DFT results

formula & space group & case & theory & remark & result \\
\hline
LiSn7Se8 & I4/mmm & far pair & HSE06 & doubtful: it includes the strain energy of another functional's geometry & interaction energy of the pair (negative for attraction) 0.089 eV \\
YHfIr2 & P4/mmm & Ti substituting for Hf, 1 in 8 & GAM & - & density of states within about 0.4 eV of the Fermi level 0.647 states/eV per atom \\
CdZnO2 & I-42d & gallium substitutional on zinc, 1 out of 8 & r²SCAN & - & lattice constant a 4.896 Å; lattice constant c 9.242 Å; mean distance from the doped site to its 4 nearest neighbours 1.868 Å; change in volume per atom 0.157 % \\
La3NiAl5 & P31m & Ge substituting for Al (9-fold site), 1 in 15 & LDA & - & density of states within about 0.4 eV of the Fermi level 0.632 states/eV per atom \\
Fe2Co & P-6m2 & (11-20) surface, 3.6 Å film & HSEsol & doubtful: the cells may differ in a second way, such as a distortion that only some of them made, so their differences needn't come from the stated change & net magnetic moment 2.70 μB/atom \\
RbLaS2 & R-3m & neutral rubidium vacancy, 28-atom cell, chemical potentials of the pure elements & LDA & doubtful: it includes the strain energy of another functional's geometry & formation energy 3.87 eV \\
SrLaGa2 & P21/m & (010) surface, 4.3 Å film & PBEsol & - & work function 2.62 eV \\
VMoSi (10-10) & P-62m & 5.7 Å thick & r²SCAN & - & work function 4.82 eV \\
Sc3Pd2Ge4 & C2/m & - & optB86b-vdW & - & density of states within about 0.4 eV of the Fermi level 0.421 states/eV per atom \\
Y4ZnAl3 & P4/mmm & - & HSE06 & - & bulk modulus 66 GPa \\
KNaS & Pnma & bromine substitutional on sulfur, 1 out of 8 & LDA & doubtful: it includes the strain energy of another functional's geometry & substitution energy 0.86 eV \\
Ba2SrCa & P4/mmm & - & r²SCAN & - & lattice constant a 6.869 Å; lattice constant c 4.875 Å \\
Nb2W2S3Se5 & Pm & neutral W vacancy (next to 2 S and 4 Se), 24-atom cell & MS-PBEl & - & density of states within about 0.4 eV of the Fermi level 0.304 states/eV per atom \\
Ta5NbC3 & P3m1 & W substituting for Ta (site 4 of 5), 1 in 20 & r²SCAN & - & substitution energy 0.96 eV \\
Sr4PdAu7Sn2Ge6 & I-42m & - & PET-OMAD-S (machine-learned potential) & - & bulk modulus 78 GPa \\
MnS & I-4m2 & indium substitutional on manganese, 1 out of 16 & PBEsol & - & net spin moment of the cell 4.006 μB; largest spin moment on one atom 3.784 μB \\